Relaxed structures from a DFT study of C on Al's site in Al8SbAs7 (F-43m)

They can include metastable forms and reference structures, such as a clean host or a free molecule. Learned potentials proposed many of the starting structures, and made any amorphous part.

A periodic cell (Al31As28CSb4, charge +1), relaxed in r2SCAN with forces of up to 0.16 eV/Å left:
64
Lattice="0 11.485 0 -11.485 0 0 0 0 11.485" pbc="T T T"
As -2.877 2.866 0.004
Sb -5.788 5.698 0.003
As -8.62 8.61 0.003
Sb -11.321 0.166 0.173
As -8.811 2.674 0.23
Al -4.313 1.432 1.436
Al -1.377 4.259 1.385
Al -10.053 7.173 1.436
Al -7.228 10.11 1.385
C -10.014 1.471 1.478
Al -7.288 4.199 1.543
Al -4.261 7.226 1.486
Al -1.458 10.028 1.522
As -8.811 0.231 2.674
As -11.256 2.675 2.674
As -2.881 0.002 2.872
As -5.72 2.881 2.875
As -2.84 5.705 2.855
As -8.605 5.766 2.876
As -11.483 8.604 2.871
As -5.781 8.648 2.854
Al -7.288 1.548 4.196
Al -9.939 4.198 4.195
Al -1.499 7.224 4.249
Al -4.262 9.987 4.25
Al -1.381 1.389 4.263
Al -4.296 4.315 4.315
Al -7.17 7.191 4.315
Al -10.099 10.105 4.263
Sb -5.795 0.005 5.693
As -2.838 2.859 5.707
Sb -11.48 5.691 5.692
As -5.739 5.747 5.743
As -8.627 8.649 5.706
As -2.875 8.611 5.747
As -0.003 -0.001 5.756
As -8.608 2.879 5.763
Al -10.053 1.434 7.173
Al -4.263 1.479 7.223
Al -1.495 4.248 7.23
Al -7.17 4.315 7.187
Al -10.006 7.223 7.223
Al -4.313 7.174 7.176
Al -7.239 9.991 7.23
Al -1.438 10.048 7.182
As -8.617 0.007 8.608
As -2.845 0 8.641
As -11.48 2.869 8.607
As -5.775 2.861 8.644
As -8.625 5.709 8.643
As -2.872 5.747 8.611
As -5.74 8.614 8.612
As -0.001 8.641 8.64
Al -1.452 1.518 10.033
Al -4.254 4.248 9.99
Al -7.239 7.23 9.99
Al -1.436 7.179 10.049
Al -9.968 10.035 10.033
Al -4.308 10.05 10.049
Al -7.226 1.391 10.109
Al -10.095 4.259 10.11
As -5.731 0.002 11.483
As -11.484 5.756 11.482
As -2.844 8.642 11.483

A periodic cell (Al31As28CSb4, charge -1), relaxed in r2SCAN with forces of up to 0.14 eV/Å left:
64
Lattice="0 11.485 0 -11.485 0 0 0 0 11.485" pbc="T T T"
As -2.878 2.868 0.011
Sb -5.787 5.698 0.035
As -0.017 5.736 0.011
As -8.618 8.607 0.011
As -2.85 8.635 0.015
As -5.748 11.468 0.011
Sb -11.317 0.168 0.141
As -8.781 2.704 0.149
Al -4.318 1.427 1.434
Al -10.059 7.167 1.435
C -10.004 1.482 1.49
Al -7.316 4.169 1.52
Al -1.405 4.266 1.463
Al -4.258 7.228 1.514
Al -7.22 10.081 1.462
Al -1.431 10.054 1.487
As -8.712 0.11 2.705
As -11.376 2.773 2.705
As -2.869 0.007 2.872
As -5.74 2.861 2.887
As -8.624 5.745 2.887
As -2.869 5.727 2.878
As -11.478 8.617 2.872
As -5.759 8.617 2.876
Al -7.297 1.463 4.186
Al -1.379 1.459 4.242
Al -10.023 4.189 4.186
Al -1.497 7.235 4.25
Al -4.252 9.989 4.249
Al -10.025 10.107 4.242
Al -4.309 4.3 4.323
Al -7.184 7.176 4.322
As -11.483 0.002 5.718
Sb -5.772 0.003 5.726
As -2.864 2.847 5.733
As -8.621 2.865 5.73
Sb 0.001 5.713 5.726
As -8.638 8.621 5.733
As -5.752 5.733 5.752
As -2.87 8.618 5.758
Al -10.059 1.426 7.162
Al -1.509 4.238 7.239
Al -7.19 4.295 7.186
Al -4.318 7.169 7.181
Al -7.247 9.977 7.238
Al -1.424 10.062 7.18
Al -4.265 1.481 7.254
Al -10.004 7.22 7.254
As -2.85 0 8.642
As -0.007 2.856 8.611
As -2.883 5.743 8.628
As -5.745 8.604 8.629
As -0.001 8.636 8.641
As -8.628 11.478 8.61
As -5.79 2.848 8.653
As -8.637 5.695 8.652
Al -4.272 4.236 10.004
Al -7.251 7.213 10.004
Al -7.251 1.403 10.125
Al -1.444 1.484 10.057
Al -10.082 4.234 10.125
Al -1.435 7.179 10.064
Al -10.002 10.042 10.056
Al -4.307 10.05 10.064

A periodic cell (Al31As28CSb4, atomic moments summing to 0.4 μB), relaxed in r2SCAN with forces of up to 0.27 eV/Å left:
64
Lattice="0 11.485 0 -11.485 0 0 0 0 11.485" pbc="T T T"
As -2.866 2.876 0.001
Sb -5.787 5.701 0.016
As -8.61 8.621 0.003
Sb -11.31 0.176 0.145
As -8.801 2.687 0.194
Al -4.309 1.437 1.425
Al -1.378 4.266 1.425
Al -10.051 7.177 1.424
Al -7.221 10.11 1.427
C -10.007 1.484 1.466
Al -7.3 4.188 1.531
Al -4.257 7.229 1.495
Al -1.439 10.047 1.488
As -8.768 0.192 2.667
As -11.294 2.719 2.664
As -2.863 0.015 2.859
As -5.725 2.875 2.873
As -2.847 5.724 2.861
As -8.611 5.763 2.873
As -11.471 8.623 2.858
As -5.763 8.639 2.86
Al -1.371 1.437 4.242
Al -7.29 1.507 4.179
Al -9.979 4.197 4.178
Al -1.489 7.241 4.239
Al -4.247 9.998 4.239
Al -10.048 10.115 4.242
Al -4.299 4.315 4.311
Al -7.17 7.187 4.311
As -11.474 0.011 5.724
Sb -5.78 0.007 5.697
As -8.607 2.88 5.734
As -2.848 2.863 5.714
Sb -11.48 5.708 5.697
As -5.741 5.744 5.744
As -8.622 8.638 5.714
As -2.867 8.621 5.742
Al -10.048 1.439 7.158
Al -4.262 1.48 7.229
Al -7.177 4.309 7.182
Al -1.496 4.252 7.225
Al -10.006 7.225 7.229
Al -4.31 7.177 7.17
Al -7.235 9.991 7.226
Al -1.423 10.064 7.167
As -8.615 0.009 8.601
As -2.841 0.003 8.634
As -11.479 2.872 8.6
As -5.779 2.857 8.643
As -8.629 5.709 8.643
As -2.876 5.747 8.611
As -5.739 8.611 8.612
As 0.001 8.644 8.633
Al -1.442 1.508 10.034
Al -4.261 4.248 9.994
Al -7.24 7.227 9.994
Al -1.435 7.182 10.047
Al -9.978 10.043 10.034
Al -4.304 10.053 10.048
Al -7.235 1.399 10.115
Al -10.088 4.253 10.113
As -0.006 5.753 11.482
As -2.846 8.64 11.482
As -5.734 11.481 11.483

A periodic cell (Al31As28CSb4, charge +1), relaxed in r2SCAN with forces of up to 0.13 eV/Å left:
64
Lattice="0 11.485 0 -11.485 0 0 0 0 11.485" pbc="T T T"
Sb -5.741 5.741 0.016
As -2.867 8.616 0
Al -4.311 1.431 1.425
Al -1.427 4.311 1.416
Al -10.051 7.171 1.425
Al -7.174 10.057 1.416
Al -9.991 1.493 1.489
Al -7.238 4.246 1.5
Al -4.246 7.238 1.491
Al -1.489 9.994 1.496
As -5.729 2.905 2.901
As -0.001 2.873 2.864
As -2.866 5.739 2.855
As -8.577 5.756 2.903
As -5.745 8.619 2.855
As -0.028 8.609 2.9
As -8.611 11.483 2.864
As -2.875 11.454 2.901
Al -7.236 1.503 4.242
Al -9.982 4.248 4.243
Al -1.427 1.424 4.305
Al -1.547 7.194 4.303
Al -4.29 9.935 4.303
Al -10.061 10.057 4.304
Al -4.261 4.362 4.355
Al -7.12 7.224 4.356
Sb -5.734 0.022 5.735
As -8.574 2.91 5.749
As -2.867 2.866 5.729
Sb -11.462 5.749 5.736
As -8.618 8.617 5.729
As -0.03 11.454 5.746
As -5.539 5.944 5.937
As -3.071 8.411 5.944
Al -10.052 1.432 7.176
Al -4.244 1.5 7.235
Al -1.547 4.314 7.182
Al -7.124 4.36 7.218
Al -9.984 7.24 7.234
C -4.314 7.171 7.171
Al -7.169 9.937 7.18
Al -1.48 10.003 7.216
As -3.07 5.95 8.407
As -5.535 8.415 8.409
As -2.863 0.009 8.608
As -5.75 2.86 8.612
As -0.036 2.912 8.598
As -8.624 5.735 8.612
As -11.473 8.621 8.607
As -8.571 11.446 8.597
Al -4.294 4.307 9.932
Al -7.176 7.189 9.934
Al -1.488 1.504 9.99
Al -1.479 7.227 9.995
Al -9.98 9.998 9.99
Al -4.256 10.005 9.997
Al -7.178 1.417 10.052
Al -10.067 4.307 10.053
As -2.876 2.914 11.443
As -0.036 5.754 11.442
As -8.571 8.607 11.442
As -5.731 11.449 11.442
Sb -11.483 0.002 11.482
As -8.614 2.869 11.477

A periodic cell (Al31As28CSb4, charge -1), relaxed in r2SCAN:
64
Lattice="0 11.485 0 -11.485 0 0 0 0 11.485" pbc="T T T"
Al -4.308 1.433 1.431
Al -1.42 4.318 1.414
Al -10.051 7.175 1.43
Al -7.166 10.063 1.413
Al -9.983 1.501 1.482
Al -7.218 4.264 1.484
Al -4.238 7.246 1.474
Al -1.498 9.987 1.494
As -8.608 0.003 2.863
As -11.48 2.876 2.864
As -5.72 2.899 2.874
As -2.861 5.744 2.852
As -8.585 5.763 2.872
As -5.74 8.623 2.853
As -0.019 8.607 2.894
As -2.877 11.465 2.895
Al -7.228 1.513 4.238
Al -9.97 4.257 4.238
Al -1.428 1.428 4.308
Al -4.31 4.375 4.344
Al -7.11 7.173 4.343
Al -1.552 7.232 4.302
Al -4.252 9.932 4.304
Al -10.057 10.056 4.308
Sb -5.742 0.011 5.735
As -8.586 2.897 5.746
As -2.857 2.889 5.724
Sb -11.472 5.744 5.734
As -8.595 8.627 5.723
As -0.025 11.46 5.747
As -5.593 5.891 5.821
As -3.022 8.461 5.883
Al -7.101 4.382 7.146
Al -10.052 1.433 7.169
Al -4.237 1.511 7.221
Al -1.524 4.301 7.246
Al -9.972 7.247 7.221
C -4.314 7.169 7.162
Al -7.185 9.959 7.247
Al -1.492 9.992 7.175
As -2.947 5.88 8.462
As -5.604 8.536 8.463
As -8.591 0.007 8.594
As -2.864 0.009 8.602
As -11.479 2.893 8.595
As -5.73 2.892 8.601
As -8.591 5.753 8.601
As -11.474 8.62 8.601
Al -4.207 4.316 9.918
Al -7.168 7.278 9.918
Al -7.16 1.439 10.039
Al -1.489 1.51 9.98
Al -10.045 4.323 10.039
Al -1.465 7.163 9.985
Al -9.973 9.996 9.978
Al -4.322 10.018 9.986
Sb -11.483 -0.001 11.475
As -8.599 2.883 11.468
As -2.871 2.896 11.466
Sb -5.731 5.755 11.455
As -0.001 5.759 11.457
As -8.589 8.613 11.466
As -2.863 8.621 11.453
As -5.724 11.484 11.459

A periodic cell (Al31As28CSb4, atomic moments summing to 0.4 μB), relaxed in r2SCAN with forces of up to 0.25 eV/Å left:
64
Lattice="0 11.485 0 -11.485 0 0 0 0 11.485" pbc="T T T"
Al -4.32 1.426 1.428
Al -1.431 4.307 1.413
Al -10.058 7.165 1.427
Al -7.178 10.053 1.414
Al -9.994 1.49 1.479
Al -7.232 4.252 1.485
Al -4.248 7.237 1.477
Al -1.499 9.986 1.493
As -5.735 2.898 2.888
As -0.007 2.864 2.86
As -8.586 5.75 2.887
As -2.875 5.734 2.852
As -5.751 8.61 2.853
As -0.035 8.598 2.899
As -2.886 11.45 2.901
As -8.621 11.476 2.861
Al -7.239 1.497 4.238
Al -9.987 4.246 4.237
Al -1.436 1.418 4.308
Al -1.558 7.197 4.305
Al -4.287 9.925 4.306
Al -10.067 10.047 4.308
Al -4.299 4.367 4.351
Al -7.118 7.186 4.351
Sb -5.745 0.013 5.735
As -8.586 2.899 5.741
As -2.867 2.88 5.724
Sb -11.47 5.74 5.734
As -8.604 8.618 5.724
As -0.036 11.448 5.75
As -5.559 5.926 5.889
As -3.062 8.421 5.921
Al -10.056 1.428 7.174
Al -4.245 1.502 7.221
Al -1.541 4.308 7.215
Al -7.115 4.369 7.175
Al -9.982 7.24 7.221
C -4.311 7.172 7.161
Al -7.176 9.944 7.217
Al -1.495 9.989 7.203
As -3.024 5.925 8.415
As -5.56 8.462 8.416
As -2.875 0.004 8.604
As -5.74 2.878 8.599
As -0.022 2.898 8.599
As -8.607 5.744 8.599
As -11.481 8.609 8.604
As -8.587 11.463 8.6
Al -4.252 4.315 9.919
Al -7.17 7.233 9.919
Al -7.17 1.429 10.04
Al -1.492 1.497 9.986
Al -10.056 4.314 10.04
Al -1.483 7.183 9.985
Al -9.987 9.992 9.986
Al -4.301 10.002 9.986
As -0.025 5.748 11.448
As -5.737 11.459 11.448
As -8.613 2.872 11.468
As -2.88 2.898 11.45
Sb -5.741 5.746 11.473
As -8.586 8.605 11.45
As -2.871 8.614 11.463
Sb -0.005 11.48 11.48

A periodic cell (Al63As56CSb8, charge +1), relaxed in r2SCAN:
128
Lattice="-11.485 0 11.485 0 11.485 11.485 -11.485 11.485 0" pbc="T T T"
As -5.784 8.646 2.861
Al -4.306 4.303 4.302
Al -7.182 7.176 4.301
Al -10.093 10.104 4.262
Al -12.863 12.878 4.262
As -8.615 2.868 5.747
As -2.841 2.86 5.702
As -5.748 5.735 5.735
As -8.622 8.645 5.701
As -2.878 8.606 5.742
As -14.352 8.618 5.755
As -11.481 11.488 5.753
As -8.603 14.368 5.773
Al -7.181 4.304 7.179
Al -9.994 7.237 7.233
Al -4.318 7.167 7.165
Al -7.242 9.992 7.23
Al -12.917 10.054 7.181
Al -10.048 12.92 7.186
Al -15.735 12.974 7.234
Al -12.977 15.725 7.229
As -8.625 5.704 8.642
As -2.878 5.744 8.605
As -14.354 5.756 8.617
As -17.215 8.618 8.619
As -11.487 8.614 8.615
As -5.74 8.605 8.607
As -0.008 8.644 8.643
As -14.355 11.484 8.616
As -8.609 11.49 8.616
As -2.841 11.48 8.643
As -17.266 14.345 8.644
As -5.743 14.35 8.615
As -11.477 14.36 8.615
As -8.622 17.227 8.617
Al -7.244 7.229 9.993
Al -9.989 9.993 9.993
Al -12.976 12.982 9.994
Al -15.739 15.726 9.991
Al -12.92 18.658 10.05
Al -10.092 4.264 10.103
Al -12.916 7.18 10.053
Al -15.789 10.053 10.054
Al -4.311 10.05 10.05
Al -18.708 12.878 10.106
Al -7.174 12.917 10.055
Al -10.053 15.794 10.056
As -11.48 5.753 11.488
As -14.353 8.616 11.483
As -8.608 8.616 11.491
As -2.84 8.644 11.479
As -17.217 11.489 11.489
Sb -11.484 11.487 11.486
As -5.742 11.48 11.479
As -14.354 14.361 11.492
As -8.615 14.353 11.476
As -2.88 14.355 11.491
Sb -17.27 17.183 11.492
As -11.49 17.227 11.479
Sb -5.745 17.226 11.484
As -8.617 20.091 11.49
Sb -22.799 11.656 11.652
As -20.287 14.17 11.71
Al -12.864 4.262 12.877
Al -10.049 7.186 12.92
Al -18.709 10.105 12.876
Al -7.174 10.057 12.916
Al -15.785 12.921 12.92
Al -4.322 12.914 12.914
Al -12.913 15.795 12.916
Al -10.057 18.648 12.914
Al -15.736 7.238 12.974
Al -12.976 9.994 12.981
C -21.491 12.961 12.964
Al -9.992 12.979 12.977
Al -18.769 15.687 13.037
Al -7.24 15.728 12.976
Al -15.738 18.717 12.971
Al -12.939 21.517 13.006
As -20.285 11.711 14.17
As -22.743 14.168 14.167
As -14.327 5.703 14.343
As -5.743 8.618 14.349
As -14.353 17.226 14.348
As -8.603 5.773 14.367
As -11.478 8.616 14.359
As -14.354 11.493 14.359
As -8.617 11.477 14.352
As -2.879 11.49 14.355
As -17.197 14.368 14.368
As -11.493 14.354 14.353
As -5.74 14.352 14.353
As -8.618 17.228 14.352
As -11.481 20.091 14.354
Al -12.977 7.229 15.724
Al -15.739 9.993 15.725
Al -18.767 13.038 15.688
Al -7.242 12.977 15.728
Al -21.418 15.687 15.687
Al -9.993 15.727 15.73
Al -12.986 18.72 15.74
Al -15.734 21.47 15.739
Al -10.053 10.057 15.794
Al -12.914 12.917 15.795
Al -15.78 15.81 15.809
Al -18.647 18.677 15.808
As -8.621 8.618 17.226
Sb -17.27 11.492 17.184
As -11.49 11.48 17.226
Sb -5.748 11.485 17.225
As -14.352 14.351 17.226
Sb -22.962 17.185 17.186
As -17.223 17.234 17.232
Sb -11.485 17.224 17.226
Al -10.056 12.915 18.648
Al -12.92 10.052 18.657
Al -15.737 12.973 18.715
Al -12.986 15.739 18.723
Al -18.646 15.81 18.675
Al -21.483 18.718 18.717
Al -15.794 18.663 18.661
Al -18.717 21.47 18.723
As -8.617 11.492 20.092
As -11.479 14.354 20.091
Al -12.94 13.007 21.516
Al -15.733 15.739 21.468
Al -18.717 18.722 21.469
Al -21.449 21.515 21.514

A periodic cell (Al63As56CSb8, charge -1), relaxed in r2SCAN:
128
Lattice="-11.485 0 11.485 0 11.485 11.485 -11.485 11.485 0" pbc="T T T"
As -2.867 2.876 0.009
As -2.869 0.01 2.869
As -5.732 2.874 2.873
As -2.858 5.725 2.865
As -8.612 5.751 2.872
As -11.476 8.614 2.866
Al -10.032 10.099 4.248
Al -12.872 12.949 4.249
Al -4.304 4.319 4.317
Al -7.176 7.192 4.311
As -2.857 2.868 5.727
Sb -11.484 5.744 5.74
As -5.752 5.748 5.747
As -8.623 8.633 5.726
As -11.486 11.487 5.715
As -8.615 2.869 5.754
As -2.868 8.623 5.754
Al -10.055 12.913 7.148
Al -7.175 4.312 7.189
Al -9.983 7.239 7.238
Al -4.313 7.18 7.176
Al -7.235 9.993 7.228
Al -12.91 10.058 7.156
Al -15.734 12.989 7.234
Al -12.982 15.741 7.231
As -8.606 0.004 8.61
As -11.478 2.867 8.614
As -8.623 5.726 8.632
As -2.871 5.759 8.621
As -11.495 8.614 8.61
As -5.733 8.623 8.621
As -14.355 11.476 8.604
As -8.62 11.491 8.604
As -17.244 14.348 8.63
As -11.478 14.35 8.599
Al -7.237 7.231 9.99
Al -9.991 9.989 9.987
Al -7.177 12.917 10.042
Al -12.978 12.977 9.983
Al -15.741 15.735 9.992
Al -10.054 15.791 10.043
Al -10.034 4.25 10.098
Al -12.911 7.163 10.054
Al -15.799 10.055 10.052
Al -4.295 10.063 10.055
Al -18.717 12.938 10.099
Al -12.909 18.676 10.058
Sb -17.222 5.747 11.485
As -11.489 5.72 11.482
As -20.09 8.614 11.485
As -14.354 8.61 11.476
As -8.627 8.6 11.491
As -2.834 8.654 11.49
As -17.246 11.476 11.476
Sb -11.489 11.482 11.485
As -5.744 11.491 11.478
As -14.366 14.341 11.487
As -8.611 14.357 11.477
Sb -17.261 17.198 11.502
As -11.479 17.225 11.479
As -20.243 14.209 11.591
Sb -22.786 11.668 11.658
Al -12.873 4.256 12.945
Al -10.064 7.149 12.915
Al -18.712 10.095 12.936
Al -7.179 10.05 12.901
Al -15.818 12.903 12.912
Al -4.304 12.919 12.914
Al -12.919 15.789 12.902
Al -10.048 18.666 12.911
Al -15.729 7.24 12.99
Al -12.982 9.986 12.983
C -21.462 12.978 12.969
Al -9.991 12.979 12.976
Al -18.789 15.658 12.962
Al -7.233 15.736 12.98
Al -15.729 18.726 12.96
Al -12.905 21.551 12.976
As -20.234 11.585 14.21
As -22.872 14.221 14.214
As -17.243 8.629 14.348
As -5.753 8.611 14.342
As -14.356 17.219 14.342
As -11.483 8.602 14.355
As -14.365 11.485 14.354
As -8.611 11.477 14.351
As -17.232 14.35 14.354
As -11.494 14.355 14.354
As -20.104 17.214 14.351
Al -12.987 7.229 15.737
Al -15.746 9.99 15.738
Al -18.786 12.956 15.661
Al -7.236 12.982 15.733
Al -21.505 15.668 15.662
Al -9.988 15.732 15.733
Al -12.976 18.72 15.721
Al -15.734 21.476 15.719
Al -10.057 10.049 15.789
Al -12.919 12.908 15.791
Al -15.8 15.789 15.783
Al -18.666 18.648 15.781
As -8.618 8.607 17.214
Sb -17.255 11.505 17.2
As -11.487 11.478 17.226
Sb -5.741 11.483 17.224
As -20.105 14.352 17.204
As -14.357 14.351 17.215
Sb -22.956 17.204 17.199
As -17.231 17.221 17.216
As -14.357 20.096 17.22
Al -18.669 15.785 18.64
Al -15.794 18.653 18.647
Al -12.915 10.058 18.677
Al -10.056 12.91 18.664
Al -15.728 12.969 18.722
Al -12.975 15.725 18.719
Al -21.489 18.727 18.723
Al -18.724 21.471 18.716
As -14.318 11.499 20.136
As -17.232 14.357 20.088
As -20.099 17.22 20.087
As -14.354 17.228 20.091
As -22.959 20.137 20.134
As -17.217 20.093 20.089
Al -15.729 15.729 21.474
Al -18.721 18.72 21.469
Al -21.472 21.548 21.544
Al -12.905 12.979 21.552

A periodic cell (Al63As56CSb8, atomic moments summing to 0.4 μB), relaxed in r2SCAN with forces of up to 0.11 eV/Å left:
128
Lattice="-11.485 0 11.485 0 11.485 11.485 -11.485 11.485 0" pbc="T T T"
As -2.876 2.87 0.011
As -8.611 8.608 0.006
As -2.873 0.011 2.868
As -5.736 2.869 2.873
As -8.615 5.746 2.873
As -2.851 5.71 2.865
As -11.476 8.61 2.869
As -5.776 8.638 2.863
Al -12.863 12.918 4.25
Al -4.309 4.313 4.313
Al -7.18 7.184 4.309
Al -10.06 10.108 4.251
As -2.85 2.865 5.713
As -5.755 5.741 5.746
As -14.351 8.62 5.745
As -8.625 8.64 5.713
As -11.483 11.492 5.73
As -8.616 2.869 5.751
As -2.876 8.614 5.755
Al -7.181 4.306 7.189
Al -9.989 7.236 7.237
Al -4.318 7.171 7.176
Al -7.24 9.988 7.232
Al -12.91 10.058 7.169
Al -10.051 12.918 7.165
Al -15.736 12.982 7.235
Al -12.984 15.733 7.234
As -8.613 0.007 8.611
As -11.476 2.867 8.612
As -8.627 5.712 8.643
As -2.876 5.75 8.622
As -14.355 5.752 8.614
As -17.215 8.613 8.611
As -11.493 8.611 8.614
As -5.739 8.611 8.622
As 0.001 8.647 8.648
As -14.356 11.478 8.609
As -8.618 11.489 8.608
As -2.841 11.491 8.65
As -17.26 14.344 8.643
As -11.48 14.352 8.607
As -5.746 14.356 8.611
As -8.617 17.223 8.61
Al -7.244 7.228 9.996
Al -9.993 9.99 9.99
Al -7.179 12.918 10.046
Al -12.979 12.977 9.989
Al -15.742 15.728 9.997
Al -10.054 15.791 10.048
Al -10.062 4.252 10.109
Al -12.912 7.167 10.059
Al -15.791 10.05 10.055
Al -4.306 10.058 10.056
Al -18.716 12.905 10.113
Al -12.913 18.666 10.059
As -11.481 5.733 11.494
As -14.358 8.603 11.484
As -8.622 8.608 11.494
As -2.839 8.648 11.486
As -17.226 11.48 11.485
Sb -11.486 11.485 11.487
As -5.751 11.485 11.478
As -14.362 14.347 11.494
As -8.615 14.354 11.476
Sb -17.264 17.191 11.501
As -11.485 17.22 11.482
Sb -5.745 17.225 11.486
Sb -22.801 11.657 11.65
As -20.268 14.186 11.661
Al -12.868 4.255 12.914
Al -10.058 7.171 12.924
Al -18.714 10.105 12.908
Al -7.181 10.054 12.912
Al -15.799 12.909 12.923
Al -4.319 12.913 12.913
Al -12.917 15.789 12.914
Al -10.053 18.653 12.914
Al -15.738 7.233 12.987
Al -12.981 9.986 12.981
C -21.484 12.963 12.959
Al -9.992 12.978 12.979
Al -18.78 15.674 13.003
Al -7.239 15.729 12.981
Al -15.735 18.723 12.969
Al -12.923 21.531 12.993
As -20.263 11.656 14.186
As -22.801 14.195 14.187
As -5.749 8.617 14.348
As -14.355 17.223 14.347
As -8.612 5.754 14.364
As -11.487 8.609 14.364
As -14.359 11.482 14.363
As -8.618 11.476 14.357
As -17.212 14.361 14.362
As -11.494 14.351 14.358
Al -12.987 7.228 15.736
Al -15.747 9.988 15.736
Al -18.776 12.997 15.674
Al -7.24 12.979 15.732
Al -21.462 15.677 15.677
Al -9.992 15.729 15.733
Al -12.98 18.722 15.73
Al -15.732 21.476 15.729
Al -10.059 10.053 15.796
Al -12.918 12.91 15.797
Al -15.788 15.8 15.799
Al -18.656 18.664 15.797
As -8.622 8.611 17.223
Sb -17.267 11.496 17.196
As -11.491 11.479 17.233
Sb -5.745 11.484 17.225
As -20.092 14.362 17.233
As -14.354 14.35 17.225
Sb -22.963 17.192 17.195
As -17.225 17.23 17.226
Sb -11.486 17.227 17.226
Al -12.92 10.055 18.672
Al -10.055 12.912 18.657
Al -15.736 12.97 18.72
Al -12.979 15.733 18.725
Al -18.656 15.8 18.658
Al -21.488 18.72 18.721
Al -15.79 18.661 18.653
Al -18.722 21.471 18.721
Al -12.925 12.994 21.533
Al -15.731 15.735 21.474
Al -18.718 18.721 21.47
Al -21.46 21.529 21.53

A periodic cell (Al31As28CSb4, charge -1), relaxed in r2SCAN with forces of up to 0.14 eV/Å left:
64
Lattice="0 11.485 0 -11.485 0 0 0 0 11.485" pbc="T T T"
As -8.736 2.778 0.008
As -2.875 2.898 0.007
As -8.614 8.642 0.007
Sb -11.333 0.177 0.253
Al -4.329 1.445 1.43
Al -7.311 4.201 1.373
Al -1.342 4.255 1.409
Al -10.06 7.181 1.432
Al -7.256 10.174 1.41
Al -4.259 7.252 1.479
Al -1.485 10.025 1.456
C -10.734 0.775 2.297
As -8.874 0.14 2.809
As -11.375 2.638 2.811
As -5.764 2.911 2.828
As -8.602 5.742 2.835
As -2.838 5.725 2.84
As -5.784 8.675 2.838
As -2.888 0.006 2.853
As -0.019 8.621 2.85
Al -7.314 1.551 4.171
Al -9.965 4.194 4.177
Al -1.497 7.241 4.237
Al -4.272 10.016 4.237
Al -1.413 1.387 4.29
Al -4.313 4.32 4.279
Al -7.187 7.198 4.277
Al -10.121 10.097 4.286
Sb -5.788 0.048 5.687
As -2.869 2.874 5.705
Sb -11.466 5.725 5.69
As -5.731 5.779 5.708
As -8.636 8.641 5.701
As -2.866 8.646 5.737
As -0.015 0.006 5.779
As -8.608 2.901 5.76
Al -10.059 1.446 7.18
Al -4.244 1.511 7.221
Al -1.489 4.253 7.204
Al -7.153 4.354 7.157
Al -4.307 7.201 7.157
Al -9.999 7.267 7.22
Al -7.254 10.018 7.202
Al -1.434 10.077 7.205
As -8.598 0.037 8.604
As -11.469 2.907 8.605
As -5.722 2.912 8.589
As -8.598 5.785 8.585
As -2.852 5.774 8.582
As -5.735 8.655 8.584
As -2.831 0.041 8.66
As -11.471 8.679 8.659
Al -4.233 4.288 9.975
Al -1.421 7.188 10.049
Al -7.227 7.278 9.975
Al -4.322 10.091 10.048
Al -7.208 1.541 10.052
Al -1.409 1.543 10.072
Al -9.973 4.307 10.053
Al -9.969 10.103 10.07
As -5.763 0.052 11.453
As -11.46 5.751 11.458
Sb -5.753 5.758 11.467
As -2.876 8.635 11.457

A periodic cell (Al31As28CSb4, charge -1), relaxed in r2SCAN with forces of up to 0.18 eV/Å left:
64
Lattice="0 11.485 0 -11.485 0 0 0 0 11.485" pbc="T T T"
Sb -11.334 0.143 0.119
Sb -5.991 5.487 0.171
Al -4.299 1.422 1.427
Al -1.339 4.235 1.382
Al -4.353 7.124 1.428
Al -10.056 7.179 1.425
Al -1.468 10.005 1.365
Al -7.241 10.137 1.382
Al -7.7 3.781 1.734
C -9.205 2.272 2.005
As -8.665 0.329 2.716
As -11.148 2.811 2.721
As -2.832 5.698 2.817
As -5.781 8.643 2.818
As -0.009 8.634 2.823
As -2.84 11.466 2.82
As -5.72 2.829 2.888
As -8.652 5.761 2.891
Al -1.315 1.413 4.179
Al -1.491 7.232 4.206
Al -4.246 9.988 4.204
Al -10.061 10.162 4.176
Al -7.199 1.494 4.288
Al -9.982 4.278 4.292
Al -4.296 4.303 4.271
Al -7.174 7.181 4.275
As -11.474 -0.001 5.71
As -2.845 2.83 5.652
As -5.749 5.725 5.71
As -8.649 8.634 5.653
As -2.891 8.589 5.71
As -8.597 2.878 5.765
Sb -0.06 5.73 5.76
Sb -5.747 11.418 5.76
Al -1.444 10.034 7.125
Al -10.05 1.425 7.161
Al -4.244 1.469 7.213
Al -1.56 4.211 7.225
Al -7.175 4.303 7.188
Al -4.33 7.147 7.156
Al -10.008 7.233 7.214
Al -7.264 9.916 7.226
As -5.773 2.841 8.627
As -0.05 2.836 8.573
As -8.637 5.704 8.63
As -2.942 5.697 8.623
As -5.778 8.535 8.624
As -0.036 8.608 8.592
As -8.641 11.425 8.574
As -2.871 11.441 8.593
Al -1.458 1.4 10.017
Al -1.477 7.15 10.008
Al -10.078 10.02 10.019
Al -4.328 10.002 10.012
Al -7.227 1.341 10.05
Al -4.336 4.245 10.068
Al -10.138 4.251 10.053
Al -7.232 7.142 10.069
As -9.013 2.465 11.448
As -0.004 5.759 11.45
As -2.926 8.55 11.45
As -2.855 2.841 11.469
As -8.636 8.623 11.468
As -5.721 11.476 11.451
